Simulation summary

## O interstitial close to the SiO2/Si(001) interface, 1.5% biaxially strained in tension, 0.5 Å into the Si from interface 1, bonded to 2 Si at charge 0
HISS results
remark: one site in one model; shallow levels aren't counted; includes a wider rearrangement of the stack; the defect moves or rebonds away from this site
charge state stable for all Fermi levels in the Si band gap: 0.00 e